Computed values

* chlorine-passivated Si(100)-2×1 surface with one chlorine atom on each dimer atom, etch step (*O)(*Si)(*SiCl)SiCl + Cl2(g) → (*O)(*Si)SiCl2 + *SiCl2 (Cl2 breaking the Si-Si dimer bond; O inserted in one of its back bonds), cell area 1.18 nm²: HSE06-D3(BJ)//r2SCAN+rVV10 (remark: r2SCAN+rVV10 missed its lab check on barriers; a lower path may exist; the molecule's second half may instead land elsewhere or escape) activation energy of the reverse reaction 2.84 eV
* hydroxylated α-cristobalite SiO<sub>2</sub>(101) with 4.9 single silanols per nm², reaction O-H* + SiMe3(NC4H8) → O-SiMe3* + pyrrolidine (first ligand exchange), 1.63 nm² supercell: ωB97M-V//r2SCAN+rVV10 with a CCSD(T) cluster correction (remark: r2SCAN+rVV10 missed its lab check on barriers; a higher saddle may lie on the way; a lower path may exist; the by-product is still bonded) backward barrier from the adsorbed products 0.03 eV